{"formula": "Ag2CdGeSe2Te2", "sg": "C2", "xc": "HISS", "cell volume per atom [Å3/atom]": 29}